Simulation summary

Task: estimate the MS2 result for monoclinic Cr$_{3}$Se$_{4}$ (uniaxial strain ε = -1% along [010]).
Answer: density of states within about 0.2 eV of the Fermi level 0.265 states/eV per atom, spin polarisation near the Fermi level 62.79 %, largest spin moment on one atom 3.462 μB, energy relative to the unstrained cell 0.684 meV/atom and uniaxial stress, positive in tension -1.069 GPa
As measured, unstrained Cr3Se4 (C2/m) has an ordered moment of 4 μB (for Cr, 4.2 K, Cr I site).

Q: What does PBEsol give for trigonal TiMoC (space group P3m1) (uniaxial strain ε = +0.5% along [0001])?
A: The density of states within about 0.2 eV of the Fermi level is 0.625 states/eV per atom, the mean Fermi velocity is 2.037 10⁵ m/s, the energy relative to the unstrained cell is 0.269 meV/atom and the uniaxial stress, positive in tension is 1.827 GPa.

Task: estimate the PBE result for tetragonal YTaCu$_{2}$Si$_{4}$ (space group P4mm).
Answer: density of states within about 0.2 eV of the Fermi level 0.282 states/eV per atom

Task: estimate the PBE result for rhombohedral ordered In$_{0.5}$Ga$_{0.5}$Bi (space group R3m) (biaxial ε$_{∥}$ = +1.6%, (0001) plane).
Answer: density of states within about 0.2 eV of the Fermi level 0.110 states/eV per atom

Q: What does GFN1-xTB (tight binding) give for cubic titanium(II) oxide (TiO) (space group Pm-3m)?
A: The density of states within about 0.2 eV of the Fermi level is 1.986 states/eV per atom and the energy relative to the C2/m structure is 33.37 meV/atom.

Q: What does PBE give for trigonal IrCo$_{2}$Ni (space group P3m1)?
A: The density of states within about 0.2 eV of the Fermi level is 1.305 states/eV per atom, the spin polarisation near the Fermi level is -24.84 % and the largest spin moment on one atom is 1.743 μB.

Task: estimate the optB86b-vdW result for hexagonal beryllium (Be) (space group P6$_{3}$/mmc) (biaxial ε$_{∥}$ = +0.8%, (0001) plane).
Answer: density of states within about 0.2 eV of the Fermi level 0.069 states/eV per atom, energy relative to the unstrained cell 1.013 meV/atom and mean in-plane stress, positive in tension 2.535 GPa

Task: estimate the revPBE result for rock-salt vanadium(IV) carbide.
Answer: density of states within about 0.2 eV of the Fermi level 0.576 states/eV per atom and mean Fermi velocity 4.607 10⁵ m/s

Q: What does PBE give for rutile-type iridium(IV) oxide (uniaxial strain ε = -1.5% along [001])?
A: The density of states within about 0.2 eV of the Fermi level is 0.469 states/eV per atom.

Task: estimate the LDA result for CrMoB8 (space group C2/m) (on the lattice of CrMnB8).
Answer: density of states within about 0.2 eV of the Fermi level 0.112 states/eV per atom

Task: estimate the PBEsol result for rhombohedral MgAl (space group R-3m).
Answer: density of states within about 0.2 eV of the Fermi level 0.397 states/eV per atom and mean Fermi velocity 12.00 10⁵ m/s

Q: What does PBE give for trigonal Cr$_{3}$Ta$_{3}$C$_{4}$ (space group P-3m1) (P = 5 GPa)?
A: The density of states within about 0.2 eV of the Fermi level is 0.738 states/eV per atom, the spin polarisation near the Fermi level is 7.59 % and the largest spin moment on one atom is 0.826 μB.

Task: estimate the r2SCAN result for monoclinic CoNi$_{2}$RuSi$_{4}$ (space group Pm) (P = 6 GPa).
Answer: density of states within about 0.2 eV of the Fermi level 0.279 states/eV per atom, spin polarisation near the Fermi level -25.09 % and largest spin moment on one atom 0.596 μB

Task: estimate the LDA result for tetragonal ZrTiNbN$_{3}$ (space group I4mm) (biaxial ε$_{∥}$ = +1%, (001) plane).
Answer: density of states within about 0.2 eV of the Fermi level 0.446 states/eV per atom

Task: estimate the optB88-vdW result for a sheet of TaRe2S5Se.
Answer: density of states within about 0.2 eV of the Fermi level 0.407 states/eV per atom

Q: What does LAK give for monoclinic ordered Zr$_{0.25}$Ti$_{0.75}$Si (space group Pm)?
A: The density of states within about 0.2 eV of the Fermi level is 0.253 states/eV per atom.

Q: What does PBE give for tetragonal NiPd$_{2}$Zn (space group P4/mmm)?
A: The density of states within about 0.2 eV of the Fermi level is 0.782 states/eV per atom, the mean Fermi velocity is 2.799 10⁵ m/s and the spin polarisation near the Fermi level is -27.49 %.

Task: estimate the PBEsol result for tetragonal CoAgCu$_{3}$ (space group I4mm) (biaxial ε$_{∥}$ = +1.6%, (001) plane).
Answer: density of states within about 0.2 eV of the Fermi level 0.726 states/eV per atom, spin polarisation near the Fermi level -62.24 %, largest spin moment on one atom 1.534 μB, energy relative to the unstrained cell 2.385 meV/atom and mean in-plane stress, positive in tension 1.724 GPa

Task: estimate the LDA result for MnP-type NiSi (space group Pnma) (-2.4% biaxial strain in the (010) plane, other dimensions held).
Answer: density of states within about 0.2 eV of the Fermi level 0.225 states/eV per atom and mean in-plane stress, positive in tension -11.00 GPa

Task: estimate the r2SCAN result for monoclinic TaWGa$_{6}$ (space group C2/m).
Answer: density of states within about 0.2 eV of the Fermi level 0.384 states/eV per atom

Q: What does RPBE give for rhombohedral IrCu$_{6}$Al (space group R-3m) (biaxial ε$_{∥}$ = -3%, (0001) plane)?
A: The density of states within about 0.2 eV of the Fermi level is 0.494 states/eV per atom.

Q: What does r2SCAN give for cubic MgAg$_{2}$Au (space group Fm-3m)?
A: The density of states within about 0.2 eV of the Fermi level is 0.283 states/eV per atom and the mean Fermi velocity is 12.97 10⁵ m/s.

Task: estimate the vdW-DF result for VMoZn6 (space group P4/mmm) (+1.6% biaxial strain in the (100) plane).
Answer: density of states within about 0.2 eV of the Fermi level 0.369 states/eV per atom, energy relative to the unstrained cell 4.586 meV/atom and mean in-plane stress, positive in tension 2.980 GPa

Task: estimate the revPBE result for rhombohedral yttrium nickelate (YNiO$_{3}$) (space group R-3c).
Answer: density of states within about 0.2 eV of the Fermi level 0.442 states/eV per atom